Calculated properties

Cr interstitial in hydrogenated amorphous silicon carbonitride (a-SiCN:H, 39 at.% H), mean over the most stable site of each cell by r2SCAN+rVV10 on r2SCAN geometries (remark: not checked against measurements; the glass is a bond-switching model; inside a band) => charge-state transition level (3+/2+) referenced to the VBM -0.81 eV
hexagonal La2O3 in P-3m1, zinc replacing lanthanum, charge 0, spin 1/2, about Cs symmetry, nucleus: La with 7 O at 2.32 to 2.84 Å, 5.28 Å from the atom with the most spin, mean of 2 alike by hybrid DFT (HSE06) (remark: a lower, rearranged state exists; the isotropic part lacks core polarization) => smallest-magnitude principal value of the HFC tensor A(¹³⁹La) 1.30 MHz, ¹³⁹La A-tensor principal component (intermediate in magnitude) 1.31 MHz, principal ¹³⁹La hyperfine coupling of largest magnitude 3.75 MHz
α-quartz SiO2(0001) with 9.7 geminal silanols per nm², etch step (*O)2Si(OH)2 + HF(g) + NH3(g) → (*O)2SiF(OH) + H2O(g) + NH3(g) (HF replacing OH, with NH3 as the proton's relay), 1.44 nm² cell by rev-vdW-DF2//r2SCAN+rVV10 (remark: r2SCAN+rVV10 missed its lab check on barriers; a barrierless path may exist; a higher saddle may lie on the way; the saddle covers only a later part of the step; the saddle may be that of another motion) => intrinsic activation energy (relative to the adsorbed reactant) 0.87 eV, transition state energy with respect to the separated reactants -0.48 eV, largest cumulative energy rise from any state to a later one on the reaction and desorption pathway 1.28 eV
a-Al2O3-coated a-InGaZnO4, O atom (bonded to 3 Al at 1.73 to 1.90 Å; 4.3 Å from the defect's centre; 2.1 Å into the amorphous Al2O3 from the interface) at an O vacancy with 2 N in place of 2 O beside it (charge 0; 0.6 Å into the amorphous InGaZnO4 from the interface) in a stack by r2SCAN ΔSCF on HSE06 geometries (remark: atoms' shifts narrowly missed their lab check; one small model of the interface; includes a wider rearrangement of the stack) => XPS binding-energy shift of O 1s from the same atom's defect-free value 0.05 eV
an O vacancy in amorphous In-Ga-Zn oxide (In:Ga:Zn = 10:1:1), mean over samples by DD-PBE0 + transition-state theory with r2SCAN prefactors (remark: a learned potential made the glass; not checked against measurements) => defect diffusivity at 100 °C in charge state +2, as log10(D in cm²/s) -19.9, defect diffusivity at 200 °C in charge state +2, as log10(D in cm²/s) -16.0, defect diffusivity at 300 °C in charge state +2, as log10(D in cm²/s) -13.6, defect diffusivity at 400 °C in charge state +2, as log10(D in cm²/s) -11.8
reaction MoCp2Cl2* → MoCp2Cl* + Cl* on Mo(110) precovered with 9.1 NH per nm², A = 1.75 nm² by harmonic transition-state theory on RPBE//rev-vdW-DF2 (remark: the layer has a lower arrangement that the search missed; the layer rearranges into a higher form than its reference, and a lower one may exist; any barrier to entering the layer is left out; may be too fast, as any rise to the separated fragments isn't counted) => base-10 logarithm of the reaction probability per incident gas molecule at 300 °C, if not blocked by the layer -8.1
near-interface V_S–H defect in an a-HfO2/ML WS2 stack, defect depth 1.5 Å from interface 1, host monolayer WS2 by r2SCAN+rVV10 (remark: one site in one model; one charge is only metastable; the same calculation in HSE06 missed its lab check) => -2/-3 transition energy above the valence-band top of single-layer WS2 2.52 eV
AlN(10-10), with one NH2 on each top Al and one H on each top N, surface N atom (bonded to 3 H and Al; donating an H bond to N, donating an H bond to O; 0.1 Å above the adsorbate-free surface's top heavy atom) beside reacted acetylacetone (enol) (split into C5H7O2 (with no bond to the surface) and H (on N)), coverage 1.08 per nm² by HSE06 ΔSCF on r2SCAN+rVV10 geometries (remark: its lab check passed, but had no case like this; other products may be lower) => binding energy E_b of the nitrogen 1s level with respect to the vacuum level of the surface without adsorbates (calibrated to one measured line) 404.10 eV, N 1s CLS relative to the substrate component 3.17 eV
amorphous In-Ga-Zn-O (In:Ga:Zn = 4:1:1), In atom (neighbours O at 2.08, 2.10, 2.14, 2.17 and 2.21 Å; nearest metal Zn at 3.16 Å; 2.41 Å from the defect) at an O vacancy (charge +2; the missing O was bonded to 2 In and 1 Ga; nearest metals Ga at 2.2 Å, In at 2.3 Å, In at 2.4 Å, Zn at 3.0 Å and In at 3.0 Å) by LAK on r2SCAN geometries (remark: such values missed their lab check, which had only other elements; a learned potential made the glass; includes a lasting rearrangement of the glass) => ¹¹⁵In nuclear quadrupole coupling constant (C_Q) 253 MHz, electric field gradient asymmetry parameter 0.54
interface between SiO2 and Si(001) in model 3, Si dangling bond (backed by three Si, a model of the Pb1 centre) near the interface, 1.0 Å into the Si from interface 1, total charge 0, reaction: Si-H → H in one of that atom's back bonds by DFT (r2SCAN) (remark: one path at one site in one model; the same calculation in HSE06 missed its lab check) => forward energy barrier 1.91 eV, reverse activation energy 0.04 eV, ΔE_rxn 1.87 eV
bixbyite In2O3 in Ia-3, Cr on In's site, C2-symmetric In site, neutral, 3 unpaired electrons, 1e20 defects/cm³ by r2SCAN + T-matrix and Boltzmann transport (remark: this method missed its lab check; leaves out scattering by the defect's spin or reorientation) => lattice thermal conductivity κ_L at 300 K in the mass-only approximation for defect scattering 13.1 W/(m·K), κ_L (300 K, defect IFC perturbation only) 13.1 W/(m·K)
reaction Rh(acac)(cod)* → Rh(CH3C(O)CHC(CH2)O)(cod)* + H* on Rh(111) precovered with 11.4 Al per nm², 1.57 nm² cell, acac: acetylacetonate, cod: 1,5-cyclooctadiene by RPBE//rev-vdW-DF2 (remark: the layer has a lower arrangement that the search missed; the surface itself rearranges; the search may have missed a lower arrangement of the layer) => energy of the activated complex relative to the reactant in the gas phase -0.35 eV
reactant complex of the gas-phase oxidative addition Ru(tmm)(CO)2 + SiHCl3 → RuH(SiCl3)(tmm)(CO)2, singlet; tmm: trimethylenemethane by ωB97M-V//ωB97X-D3(BJ) (remark: not checked against measurements) => H − H(separated reactants) at 298 K -60.7 kJ/mol
polar orthorhombic (Pca21) ZrO2 with Ba on 6.25% of the cation sites and compensating vacancies on 3.12% of the O sites, clamped to the polar phase's (001) plane at +2% biaxial strain, in its own lowest orientation, one quasi-random Zr30Ba2O62 cell by DFT-PBEsol (remark: not checked against measurements) => short lattice constant of the pseudocubic cell 5.005 Å, median of the three pseudocubic lattice parameters 5.150 Å, long-axis lattice parameter of the pseudocubic cell 5.405 Å
cubic AlSb in F-43m, primary Al recoil, PKA coordinated by 4 Sb, 144-atom supercell, 0 K, recoil about 3° off [110] and 38° from the direction to a bonded neighbor, impact parameter 0.2 Å with the Al atom 4.4 Å ahead, single trajectory, PKA energy 11.9 eV by r2SCAN molecular dynamics => primary knock-on atom (PKA) kinetic energy E_k at a simulation time of 36.68 fs 6.57 eV, primary knock-on atom (PKA) kinetic energy E_k at a simulation time of 54.65 fs 3.97 eV, primary knock-on atom (PKA) kinetic energy E_k at a simulation time of 82.2 fs 3.01 eV, primary knock-on atom (PKA) kinetic energy E_k at a simulation time of 123.82 fs 0.39 eV, primary knock-on atom (PKA) kinetic energy E_k at a simulation time of 182.05 fs 0.19 eV, primary knock-on atom (PKA) kinetic energy E_k at a simulation time of 269.7 fs 0.30 eV
oxidation of SiF3-SiH3 (a cluster analogue of silicon) at its Si-Si linkage by H2O2 plus HCl in aqueous media, stepwise oxidation mechanism, with 3 additional explicit waters, etchant as a preformed complex at 1 M by DLPNO-CCSD(T)/CBS//B3LYP-D4 plus ωB97M-V/SMD solvation (remark: this method missed its lab check; in ωB97M-V/SMD it lies below a neighboring minimum, so is no barrier from that side) => activation free energy ΔG‡ from the isolated reactants to TS1 at 25 °C (H transfer with formation of the Si-O bond) 52.7 kJ/mol
β-Ga2O3, osmium replacing gallium, charge +2, spin 3/2, on the Ga site with 6 O at a mean 2.00 Å, about Cs symmetry, nucleus: Ga with 4 O at 1.81 to 1.90 Å, 3.41 Å from the atom with the most spin, mean of 2 alike by PBEsol on HSE06 geometries (remark: the isotropic part lacks core polarization) => ⁶⁹Ga isotropic hyperfine coupling 17.8 MHz, dipolar hyperfine coupling T(⁶⁹Ga) (A∥ = A_iso + 2T) 1.76 MHz
the gas-phase dissociation Mg(OiPr)2⁺ → Mg(OiPr)⁺ (rearranged) + OiPr by ωB97M-V//ωB97X-D3(BJ) (remark: not checked against measurements) => dissociation energy at 0 K 2.30 eV
barium-doped Hf0.5Zr0.5O2 in the polar Pca2_1 phase, Ba on 3.12% of cation sites with compensating V_O on 1.56% of O sites, (001) film, biaxial strain ε = -1%, one Zr16Hf15BaO63 quasirandom cell, lowest-lying unconstrained +P to −P path found, 32 f.u. by r2SCAN+rVV10 (remark: not checked against measurements) => polarisation switching barrier 32.6 meV per formula unit
amorphous-state AlOF, ligand transfer F* + NbCl5 → Cl* + NbFCl4, which hands Cl to a top Al atom (originally bonded to 4 F and 2 O), cell area 1.39 nm² by rev-vdW-DF2//r2SCAN+rVV10 (remark: not checked against measurements; one site of one small amorphous model; the starting site has a lower form) => initial-state adsorption energy E_ads (negative values indicate binding) -1.40 eV, overall reaction energy, separated reactants to separated products 0.10 eV, reaction energy to the adsorbed products, referenced to the separated reactants, excluding desorption -0.06 eV, E_des of the gaseous product 0.16 eV
P segregant at the N-terminated Mo(110)/WC-type TaN(0001) coincidence interface, substituting on the most compressed Mo site, one solute atom per 1.05 nm², matched at 15:14 surface cells, rotated by 0.4°, TaN strained by 1.4% and -0.7% by DFT (r2SCAN) (remark: not checked against measurements; an idealized interface, with no sites tried inside the TaN) => segregation energy relative to a substitutional site in bulk Mo (negative = favorable segregation) 1.17 eV
amorphous Ga-Zn oxide (Ga:Zn = 2:1), Ga atom (with a share of the trapped electrons; neighbours O at 1.85, 1.92 and 2.05 Å; nearest metal Zn at 2.43 Å; 1.71 Å from the defect) at an O vacancy (charge 0; the missing O was bonded to 2 Ga and 1 Zn; nearest metals Ga at 1.7 Å, Zn at 1.7 Å, Ga at 2.4 Å, Ga at 3.2 Å and Ga at 3.5 Å) by DFT (r2SCAN) (remark: not checked against measurements; a learned potential made the glass; with the core hole its sign may differ) => initial-state Ga 1s core-level binding energy shift relative to the Ga average in the defect-free film 0.00 eV, initial-state Ga 1s core-level binding energy shift relative to the same atom in the defect-free structure -0.24 eV
freestanding (101)-oriented tetragonal ZrO2 (P42/nmc) thin film with a thickness of 6 cation layers, indexed on a 3.6 × 3.6 × 5.2 Å cell, bare, doped with 1 N for O and 1 F for O per 45 Å² cell, dopants in the second cation layer by PBEsol on r2SCAN+rVV10 geometries (remark: the same calculation in r2SCAN+rVV10 missed its lab check) => segregation energy relative to the middle of the film (negative if favorable) -0.142 eV per N
SiCH2CHCH2(ads) on the mixed Ni–Si termination of NiSi(010) (unit cell edges b < a < c) by optB88-vdW//rev-vdW-DF2 (remark: the same calculation in rev-vdW-DF2 missed its lab check) => formation energy w.r.t. CH4(g) + SiH4(g) + H2(g) 1.31 eV
6-cation-layer free-standing (100) slab of α-PbO2-structured TiO2 (Pbcn), 3 adsorbed H2O per face per 27 Å² surface unit cell, indices based on a 4.5 × 5.5 × 4.9 Å unit cell by r2SCAN+rVV10 (remark: the same calculation in HSE06 missed its lab check; some molecules are loosely bound and turn easily; sensitive to the arrangement of H; the k-mesh can miss a band edge) => depth of the bulk valence band maximum below the average of the two surface vacuum levels 7.33 eV
gas-phase dissociation GeH3(OtBu) → GeH2(OtBu) + H by CCSD(T)//ωB97X-D3(BJ) (remark: not checked against measurements) => BDE(0 K) 3.54 eV
cubic OsAl in Pm-3m, solute Mn atoms, element-rich limits at μ_i = μ_i(pure element) or where a vacancy formation energy reaches zero, other compounds neglected by PBEsol on r2SCAN geometries (remark: the same calculation in r2SCAN missed its lab check) => equilibrium activation energy for diffusion by the Al vacancy mechanism, relative to its most stable site (Os-rich limit) 7.15 eV, equilibrium E_a for Al-vacancy-assisted diffusion from the ground-state site, Al-rich 9.04 eV
bare Cu(111), C atom (bonded to 2 H, N and C; one of 2 alike) of intact adsorbed SiH3(NEt2), coverage 1.14 per nm² by PBEsol ΔSCF on r2SCAN+rVV10 geometries (remark: its lab check passed, but had no case like this) => BE(C 1s) relative to the Fermi edge with single-line experimental calibration 285.63 eV
monoclinic HfO2 in P21/c, Os on Hf's site, charge +3, spin 1/2, about C1 symmetry, nucleus: Hf with 7 O at 2.03 to 2.27 Å, 3.46 Å from the atom with the most spin by hybrid DFT (HSE06) (remark: hardly checked against measurements for such a metal; the isotropic part lacks core polarization) => isotropic hyperfine coupling constant of ¹⁷⁷Hf 15.9 MHz, axial part (A∥ − A_iso)/2 of the ¹⁷⁷Hf hyperfine tensor 1.88 MHz
hydrogenated amorphous silicon carbon nitride (SiCN:H) with 21 at.% H (model composition Si46N32C26H28), reaction Si-H + H2 → Si-H + H2 of one molecule with one Si-H bond, at one 1.46 Å bond picked for a low product, with the attacked Si bonded to 1 H, 2 N and 1 C, and the leaving H to 1 Si, with the molecule beside it, before it reacts by r2SCAN+rVV10 (remark: the glass is a bond-switching model) => separation between the Si under attack and the departing H 1.46 Å, distance between the attacked Si and the attacking H of the molecule 6.27 Å, H···H distance (attacking atom of the molecule to transferred atom) 0.75 Å, internuclear distance r between the leaving and transferred H atoms 6.70 Å
an extra K atom in amorphous W4N, relaxed from the largest voids, mean over sites by PBEsol on r2SCAN geometries (remark: not checked against measurements; a learned potential made the glass) => solution energy referenced to bulk K 4.29 eV
cubic Y2O3 in Ia-3, defect pair of hafnium replacing yttrium and an oxygen vacancy defect, charge 0, spin 1/2, on the Y site with 6 O at a mean 2.28 Å, about C1 symmetry, nucleus: Y with 5 O at 2.24 to 2.35 Å, with the most spin by hybrid DFT (HSE06) (remark: hardly checked against measurements for such a metal; the orbital term is left out, and may be large; the isotropic part lacks core polarization) => smallest-magnitude principal component of A(⁸⁹Y) -19.8 MHz, intermediate-magnitude principal value of the ⁸⁹Y hyperfine tensor -23.1 MHz, yttrium-89 principal hyperfine coupling of greatest magnitude -34.0 MHz